According to PBEsol+D3(BJ), the magnesium zinc oxide MgZnO2 (P3m1) (-2.25% biaxial strain in (0001), no Poisson relaxation) has an energy relative to the unstrained cell of 13.01 meV/atom and a mean in-plane stress, positive in tension of -8.057 GPa. At the MACE-MPA-0 (machine-learned potential) level, SrCaTi2O6 (I-42m) (-1.6% biaxial strain in the (001) plane) shows an energy relative to the unstrained cell of 5.712 meV/atom and a mean in-plane stress, positive in tension of -4.907 GPa. According to PET-MAD-S 1.6 (machine-learned potential), GeO2 (C2221) (-2% biaxial strain in the (001) plane) has an energy relative to the unstrained cell of 2.843 meV/atom and a mean in-plane stress, positive in tension of -1.429 GPa. At the MEAM (force field) level, Li (Fm-3m) (+2% biaxial strain in the (111) plane) shows an energy relative to the unstrained cell of 1.450 meV/atom and a mean in-plane stress, positive in tension of 0.523 GPa. According to GFN1-xTB (tight binding), the tungsten molybdenum sulfide WMoS4 (P-6m2) (+1% (0001) biaxial strain) has an energy relative to the unstrained cell of 2.277 meV/atom and a mean in-plane stress, positive in tension of 2.073 GPa. According to PBEsol, intermetallic LaZn5 (P6/mmm) (-2.4% biaxial strain in (0001), no Poisson relaxation) (remark: doubtful) has an energy relative to the unstrained cell of 14.34 meV/atom. At the r2SCAN level, a sheet of HfTiS2Se2 (+0.8% uniaxial strain along a shortest lattice vector) shows an energy relative to the unstrained cell of 0.481 meV/atom and a uniaxial stress, positive in tension of 0.599 N/m. According to BKS (force field), β-quartz silica (-3% (10-10) biaxial strain) has an energy relative to the unstrained cell of 18.08 meV/atom and a mean in-plane stress, positive in tension of -6.988 GPa. At the SevenNet-l3i5 (machine-learned potential) level, RuCuAl4 (Cmmm) (-1.5% biaxial strain in the (100) plane) shows an energy relative to the unstrained cell of 4.347 meV/atom and a mean in-plane stress, positive in tension of -3.409 GPa. According to GFN1-xTB (tight binding), Pb2SeTe (R-3m) (+1% (0001) biaxial strain) has an energy relative to the unstrained cell of 1.418 meV/atom and a mean in-plane stress, positive in tension of 0.817 GPa. At the PET-OMAD-S (machine-learned potential) level, TaVN2 (Imm2) (-1.5% uniaxial strain along [010]) shows an energy relative to the unstrained cell of 4.558 meV/atom and a uniaxial stress, positive in tension of -10.35 GPa. According to PBEsol, the scandium indium nitride Sc3InN4 (P4/mmm) (-1% [100] uniaxial strain) has an energy relative to the unstrained cell of 1.415 meV/atom and a uniaxial stress, positive in tension of -3.746 GPa.